First-principles data

| compound | case | method | remark | energy difference from the polar Pca2_1 film, E − E_film(Pca2_1) [meV per formula unit] |
|---|---|---|---|---|
| Si-substituted ZrO2 with the tetragonal P42/nmc structure and an Si cation fraction of 6.25% | epitaxially strained to the (111) plane of the polar phase at -2% biaxial strain, in its own lowest-energy orientation, single Zr30Si2O64 SQS | r2SCAN | the same calculation in r2SCAN+rVV10 missed its lab check; the polar phase is strongly distorted | -64.4 |
| ZrO2 (polar orthorhombic Pca2₁) doped with Gd on 6.25% of the cation sublattice and charge-balanced by vacancies on 1.56% of O sites | epitaxially strained to the (001) plane of the polar phase at +2% biaxial strain, in its own lowest-energy orientation, single Zr30Gd2O63 SQS | r2SCAN | not checked against measurements | -14.0 |
| monoclinic P21/c Hf0.5Zr0.5O2 | epitaxially strained to the (111) plane of the polar phase at +3% biaxial strain, in its own lowest-energy orientation, single Hf16Zr16O64 SQS | HSE06 on r²SCAN+rVV10 geometries | not checked against measurements | -48.8 |
| Hf0.5Zr0.5O2 with the monoclinic P21/c structure, Mg acceptors on 3.12% of the cation sublattice, O-site vacancies (1.56%) providing charge compensation | epitaxially strained to the (111) plane of the polar phase at +2% biaxial strain, in its own lowest-energy orientation, single Zr16Hf15MgO63 SQS | PBEsol | not checked against measurements | -18.4 |